Calculated properties

Si(100)-(2×1) fully terminated by H–Si–Si–OH dimers, all oriented the same way along the row, reaction O-H* + InMe3 → O-InMe2* + CH4 (first ligand exchange), cell area 1.18 nm² | transition-state theory on HSE06-D3(BJ)//r2SCAN+rVV10 with a ωB97M-V cluster correction (remark: r2SCAN+rVV10 missed its lab check on barriers) | base-10 logarithm of the forward reaction rate (s⁻¹ per vacant site) for the gaseous reactant at 1 Torr and 100 °C 3.4 | base-10 logarithm of the forward reaction rate (s⁻¹ per vacant site) for the gaseous reactant at 1 Torr and 200 °C 2.9 | base-10 logarithm of the forward reaction rate (s⁻¹ per vacant site) for the gaseous reactant at 1 Torr and 300 °C 2.5 | base-10 logarithm of the forward reaction rate (s⁻¹ per vacant site) for the gaseous reactant at 1 Torr and 400 °C 2.3 | log10(k_f/s⁻¹) at 100 °C starting from the adsorbed pre-reaction complex 4.7 | log10(k_f/s⁻¹) at 200 °C starting from the adsorbed pre-reaction complex 6.7
amorphous InGaZnO₄ with an unpassivated surface, etch step *In + *OH + HCl(g) → *In-Cl + H2O(g) (HCl turning OH into H2O, with its Cl going to In; once the site has reacted with 1 HCl), 1.16 nm² supercell | transition-state theory on ωB97M-V//r2SCAN+rVV10 (remark: not checked against measurements; one patch of a glass that a learned potential made; the products lie above the transition state; the reference surface relaxed to a lower form) | log10 of the rate per vacant site in s⁻¹ for barrier crossing from the gas phase, 1 Torr and 25 °C 4.0 | log10 of the rate per vacant site in s⁻¹ for barrier crossing from the gas phase, 1 Torr and 250 °C 3.3 | log10 of the rate per vacant site in s⁻¹ for barrier crossing from the gas phase, 1 Torr and 600 °C 3.0 | log10 of the rate coefficient in s⁻¹ for crossing the activation barrier from the adsorbed state, 25 °C 4.7 | log10 of the rate coefficient in s⁻¹ for crossing the activation barrier from the adsorbed state, 250 °C 8.0 | log10 of the rate coefficient in s⁻¹ for crossing the activation barrier from the adsorbed state, 600 °C 9.7
low-cristobalite SiO₂(101) carrying 4.9 single silanol (≡Si–OH) sites per nm², etch step (*O)Si(CH3)3 + HCl(g) → *OH + SiCl(CH3)3(g) (HCl breaking the last Si-O back bond), cell area 1.63 nm² | transition-state theory on HSE06-D3(BJ)//r2SCAN+rVV10 with a ωB97M-V cluster correction (remark: r2SCAN+rVV10 missed its lab check on barriers) | base-10 logarithm of the reaction rate in s⁻¹ per unoccupied site, starting from the gaseous reactant at 1 Torr and 25 °C -16.0 | base-10 logarithm of the reaction rate in s⁻¹ per unoccupied site, starting from the gaseous reactant at 1 Torr and 250 °C -8.3 | base-10 logarithm of the reaction rate in s⁻¹ per unoccupied site, starting from the gaseous reactant at 1 Torr and 600 °C -4.1 | log₁₀[k(25 °C)/s⁻¹] for reaction from the adsorbed complex -7.9
clean germanium (001) surface with a 2×1 reconstruction, reaction H2O(g) → OH* + H* (dissociative adsorption) at neighbouring atoms of two dimers in one row (bare Ge and bare Ge), 2.56 nm² supercell | transition-state theory on rev-vdW-DF2//r2SCAN+rVV10 (remark: r2SCAN+rVV10 missed its lab check on barriers) | log₁₀ of the rate of crossing the barrier from the gas, per free site, in s⁻¹, at p = 1 Torr and T = 300 °C -0.1 | log₁₀ of the rate of crossing the barrier from the gas, per free site, in s⁻¹, at p = 1 Torr and T = 400 °C 0.2 | log₁₀ of the rate of crossing the barrier from the gas, per free site, in s⁻¹, at p = 1 Torr and T = 500 °C 0.5 | lg(k/s⁻¹), adsorbed state → TS, at 300 °C 6.4 | lg(k/s⁻¹), adsorbed state → TS, at 400 °C 7.1 | lg(k/s⁻¹), adsorbed state → TS, at 500 °C 7.7